Computed values

An O atom (neighbours Zn at 1.97 Å (which has 4 O), In at 2.14 Å (3 O), In at 2.19 Å (6 O), In at 2.25 Å (5 O); 2.92 Å from the defect) at an O vacancy holding one H (charge 0; as H on metal; the missing O was bonded to 2 In and 2 Zn; nearest metals Zn at 1.8 Å, Zn at 2.0 Å, Ga at 3.3 Å, In at 3.3 Å and In at 3.4 Å) in InGaZnO₄ (amorphous, low density, 5.24 g/cm³) was studied in HSE06 on r2SCAN geometries (remark: not checked against measurements; a learned potential made the glass; it may ionize in a larger cell; this form is never the stable one in HSE06), where its ¹⁷O isotropic hyperfine coupling constant equals -116 MHz, its smallest-magnitude principal component of the oxygen-17 hyperfine interaction equals -97.0 MHz, its principal ¹⁷O HFCC (middle in magnitude) equals -97.0 MHz and its ¹⁷O hyperfine principal value (largest in magnitude) equals -155 MHz.
Within LAK on r2SCAN geometries, an O atom (neighbours In at 2.11 Å (which has 5 O), Zn at 2.13 Å (5 O), In at 2.16 Å (5 O), In at 2.23 Å (6 O); 3.18 Å from the defect) at an O vacancy holding one H (charge 0; as H on metal; the missing O was bonded to 1 In, 2 Ga and 1 Zn; nearest metals Ga at 1.8 Å, In at 1.9 Å, Zn at 2.6 Å, Ga at 2.6 Å and In at 3.6 Å) in amorphous In-Ga-Zn oxide (In:Ga:Zn = 1:2:1) (remark: not checked against measurements; a learned potential made the glass; this form is never the stable one in HSE06) is found to have a ¹⁷O isotropic hyperfine coupling constant of -28.4 MHz, a smallest-magnitude principal component of the oxygen-17 hyperfine interaction of -18.6 MHz, a principal ¹⁷O HFCC (middle in magnitude) of -18.8 MHz and a ¹⁷O hyperfine principal value (largest in magnitude) of -47.8 MHz.
An O atom (neighbours Ga at 1.81 Å (which has 3 O), In at 2.12 Å (6 O), In at 2.25 Å (5 O); 3.59 Å from the defect) at an O vacancy (charge +1; the missing O was bonded to 2 In, 1 Ga and 1 Zn; nearest metals Zn at 1.9 Å, Ga at 2.0 Å, In at 2.5 Å, In at 2.7 Å and Ga at 3.2 Å) in amorphous multicomponent oxide with In, Ga and Zn cations in a mole ratio of 4:1:1 was studied in HSE06 on r2SCAN geometries (remark: not checked against measurements; a learned potential made the glass; the structure isn't a minimum in HSE06; this form is never the stable one in HSE06), where its ¹⁷O isotropic hyperfine coupling constant equals -27.8 MHz, its smallest-magnitude principal component of the oxygen-17 hyperfine interaction equals -12.5 MHz, its principal ¹⁷O HFCC (middle in magnitude) equals -13.3 MHz and its ¹⁷O hyperfine principal value (largest in magnitude) equals -57.5 MHz.
An O atom (neighbours Ga at 1.83 Å (which has 3 O), Ga at 1.85 Å (4 O), Ga at 2.19 Å (4 O); 1.78 Å from the defect) at an O vacancy holding one H (charge 0; as H on metal; the missing O was bonded to 3 Ga; nearest metals Ga at 1.6 Å, Ga at 2.2 Å, Ga at 2.6 Å, Ga at 2.8 Å and Ga at 3.1 Å) in amorphous indium-gallium oxide (1:2 In:Ga) was studied in LAK on r2SCAN geometries (remark: not checked against measurements; a learned potential made the glass; this form is never the stable one in HSE06), where its ¹⁷O isotropic hyperfine coupling constant equals -55.8 MHz, its smallest-magnitude principal component of the oxygen-17 hyperfine interaction equals -39.7 MHz, its principal ¹⁷O HFCC (middle in magnitude) equals -40.1 MHz and its ¹⁷O hyperfine principal value (largest in magnitude) equals -87.5 MHz.
Within DFT (r2SCAN), an O atom (neighbours Ga at 1.79 Å (which has 3 O), Ga at 1.92 Å (5 O), Ga at 2.02 Å (5 O); 3.16 Å from the defect) at an O vacancy with one H 2.2 Å away (charge 0; as H on metal; the missing O was bonded to 2 Ga and 1 Zn; the metals nearest to the vacant site are Ga at 1.8 Å, Ga at 2.0 Å, Zn at 2.4 Å, Ga at 3.1 Å and Ga at 3.1 Å) in amorphous Ga-Zn oxide (Ga:Zn = 5:1) (remark: not checked against measurements; a learned potential made the glass; this form is never the stable one in HSE06) is found to have a ¹⁷O isotropic hyperfine coupling constant of -34.9 MHz, a smallest-magnitude principal component of the oxygen-17 hyperfine interaction of -17.5 MHz, a principal ¹⁷O HFCC (middle in magnitude) of -18.1 MHz and a ¹⁷O hyperfine principal value (largest in magnitude) of -69.2 MHz.
Within HSE06 on r2SCAN geometries, an O atom (neighbours In at 2.10 Å (which has 5 O), In at 2.17 Å (5 O), In at 2.27 Å (6 O), In at 2.34 Å (5 O); 2.79 Å from the defect) at an O vacancy with one H 3.6 Å away (charge 0; as H on metal; the missing O was bonded to 4 In; the metals nearest to the vacant site are In at 2.0 Å, In at 2.2 Å, In at 2.4 Å, In at 2.5 Å and In at 3.5 Å) in amorphous indium-zinc oxide (5:1 In:Zn) (remark: not checked against measurements; a learned potential made the glass; it may ionize in a larger cell; this form is never the stable one in HSE06) is found to have a ¹⁷O isotropic hyperfine coupling constant of -42.8 MHz, a smallest-magnitude principal component of the oxygen-17 hyperfine interaction of -35.7 MHz, a principal ¹⁷O HFCC (middle in magnitude) of -35.9 MHz and a ¹⁷O hyperfine principal value (largest in magnitude) of -56.8 MHz.
An O atom (neighbours Ga at 1.85 Å (which has 4 O), Ga at 1.88 Å (4 O), Ga at 1.88 Å (2 O); 2.6 Å from the defect) at an O vacancy holding one H (charge 0; as H on metal; the missing O was bonded to 3 Ga; nearest metals Ga at 1.9 Å, Ga at 2.2 Å, Ga at 2.3 Å, Ga at 3.0 Å and Ga at 3.5 Å) in amorphous form of Ga₂O₃ was studied in HSE06 on r2SCAN geometries (remark: not checked against measurements; a learned potential made the glass; this form is never the stable one in HSE06), where its ¹⁷O isotropic hyperfine coupling constant equals -81.0 MHz, its smallest-magnitude principal component of the oxygen-17 hyperfine interaction equals -71.0 MHz, its principal ¹⁷O HFCC (middle in magnitude) equals -71.0 MHz and its ¹⁷O hyperfine principal value (largest in magnitude) equals -100 MHz.
Within DFT (r2SCAN), an O atom (neighbours Ga at 1.99 Å (which has 5 O), Ga at 2.01 Å (6 O), In at 2.17 Å (5 O), In at 2.49 Å (6 O); 2.28 Å from the defect) at an O vacancy with one H 2.3 Å away (charge 0; as H on metal; the missing O was bonded to 2 In and 1 Ga; the metals nearest to the vacant site are Ga at 1.6 Å, In at 1.9 Å, In at 3.3 Å, In at 3.4 Å and Ga at 3.6 Å) in amorphous In-Ga-Zn oxide (In:Ga:Zn = 2:3:1) (remark: not checked against measurements; a learned potential made the glass; this form is never the stable one in HSE06) is found to have a ¹⁷O isotropic hyperfine coupling constant of -53.3 MHz, a smallest-magnitude principal component of the oxygen-17 hyperfine interaction of -38.8 MHz, a principal ¹⁷O HFCC (middle in magnitude) of -39.1 MHz and a ¹⁷O hyperfine principal value (largest in magnitude) of -81.9 MHz.
An O atom (neighbours Ga at 1.89 Å (which has 4 O), Ga at 1.95 Å (5 O), Ga at 1.98 Å (5 O); 3.2 Å from the defect) at an O vacancy holding one H (charge 0; as H on metal; the missing O was bonded to 2 Ga and 1 Zn; nearest metals Zn at 1.7 Å, Ga at 1.8 Å, Ga at 2.2 Å, Zn at 3.8 Å and Zn at 3.8 Å) in amorphous gallium-zinc oxide (2:1 Ga:Zn) was studied in HSE06 on r2SCAN geometries (remark: not checked against measurements; a learned potential made the glass; the structure isn't a minimum in HSE06; it may ionize in a larger cell; this form is never the stable one in HSE06), where its ¹⁷O isotropic hyperfine coupling constant equals -75.8 MHz, its smallest-magnitude principal component of the oxygen-17 hyperfine interaction equals -64.5 MHz, its principal ¹⁷O HFCC (middle in magnitude) equals -64.9 MHz and its ¹⁷O hyperfine principal value (largest in magnitude) equals -98.0 MHz.
An O atom (neighbours Ga at 1.84 Å (which has 4 O), Ga at 1.85 Å (3 O), Zn at 1.97 Å (4 O); 3.04 Å from the defect) at an O vacancy with one H 4.3 Å away (charge 0; as H on metal; the missing O was bonded to 3 Ga; the metals nearest to the vacant site are Ga at 1.7 Å, Zn at 2.0 Å, In at 2.1 Å, Ga at 3.1 Å and Zn at 3.4 Å) in amorphous multicomponent oxide with In, Ga and Zn cations in a mole ratio of 1:4:1 was studied in LAK on r2SCAN geometries (remark: not checked against measurements; a learned potential made the glass; this form is never the stable one in HSE06), where its ¹⁷O isotropic hyperfine coupling constant equals -51.6 MHz, its smallest-magnitude principal component of the oxygen-17 hyperfine interaction equals -36.6 MHz, its principal ¹⁷O HFCC (middle in magnitude) equals -36.8 MHz and its ¹⁷O hyperfine principal value (largest in magnitude) equals -81.3 MHz.
An O atom (neighbours Ga at 1.94 Å (which has 4 O), Zn at 2.05 Å (4 O), In at 2.11 Å (6 O); 2.52 Å from the defect) at an O vacancy holding one H (charge 0; as H on metal; the missing O was bonded to 2 In and 1 Ga; nearest metals Ga at 1.6 Å, In at 1.7 Å, Ga at 3.3 Å, In at 3.4 Å and Zn at 3.5 Å) in amorphous multicomponent oxide with In, Ga and Zn cations in a mole ratio of 2:1:2 was studied in DFT (r2SCAN) (remark: not checked against measurements; a learned potential made the glass; it may ionize in a larger cell; this form is never the stable one in HSE06), where its ¹⁷O isotropic hyperfine coupling constant equals -45.3 MHz, its smallest-magnitude principal component of the oxygen-17 hyperfine interaction equals -33.9 MHz, its principal ¹⁷O HFCC (middle in magnitude) equals -34.3 MHz and its ¹⁷O hyperfine principal value (largest in magnitude) equals -67.8 MHz.
Within HSE06 on r2SCAN geometries, an O atom (neighbours In at 2.14 Å (which has 3 O), In at 2.18 Å (5 O), In at 2.19 Å (6 O), In at 2.39 Å (6 O); 2.81 Å from the defect) at an O vacancy holding one H (charge 0; as H on metal; the missing O was bonded to 2 In and 2 Ga; nearest metals Ga at 1.9 Å, Ga at 2.1 Å, In at 2.2 Å, In at 2.6 Å and Ga at 3.4 Å) in amorphous indium-gallium oxide (2:1 In:Ga) (remark: not checked against measurements; a learned potential made the glass; the structure isn't a minimum in HSE06; it may ionize in a larger cell; this form is never the stable one in HSE06) is found to have a ¹⁷O isotropic hyperfine coupling constant of -98.0 MHz, a smallest-magnitude principal component of the oxygen-17 hyperfine interaction of -82.0 MHz, a principal ¹⁷O HFCC (middle in magnitude) of -82.0 MHz and a ¹⁷O hyperfine principal value (largest in magnitude) of -129 MHz.
Within LAK on r2SCAN geometries, an O atom (neighbours Ga at 1.83 Å (which has 4 O), Ga at 1.86 Å (4 O), Zn at 2.09 Å (3 O); 3.44 Å from the defect) at an O vacancy holding one H (charge 0; as H on metal; the missing O was bonded to 1 Ga and 3 Zn; nearest metals Zn at 1.8 Å, Ga at 1.9 Å, Zn at 1.9 Å, Zn at 2.0 Å and Zn at 3.7 Å) in amorphous Ga-Zn oxide (Ga:Zn = 1:1) (remark: not checked against measurements; a learned potential made the glass; it may ionize in a larger cell; this form is never the stable one in HSE06) is found to have a ¹⁷O isotropic hyperfine coupling constant of -90.0 MHz, a smallest-magnitude principal component of the oxygen-17 hyperfine interaction of -83.0 MHz, a principal ¹⁷O HFCC (middle in magnitude) of -83.0 MHz and a ¹⁷O hyperfine principal value (largest in magnitude) of -104 MHz.
An O atom (neighbours Ga at 1.90 Å (which has 4 O), Zn at 1.95 Å (4 O), In at 2.13 Å (4 O); 2.39 Å from the defect) at an O vacancy with one H 3.1 Å away (charge 0; as H on metal; the missing O was bonded to 1 In, 1 Ga and 2 Zn; the metals nearest to the vacant site are Zn at 1.9 Å, In at 2.2 Å, In at 2.4 Å, Ga at 2.7 Å and Ga at 3.4 Å) in amorphous In-Ga-Zn oxide (In:Ga:Zn = 4:2:3) was studied in HSE06 on r2SCAN geometries (remark: not checked against measurements; a learned potential made the glass; it may ionize in a larger cell; this form is never the stable one in HSE06), where its ¹⁷O isotropic hyperfine coupling constant equals -44.2 MHz, its smallest-magnitude principal component of the oxygen-17 hyperfine interaction equals -35.4 MHz, its principal ¹⁷O HFCC (middle in magnitude) equals -35.7 MHz and its ¹⁷O hyperfine principal value (largest in magnitude) equals -61.6 MHz.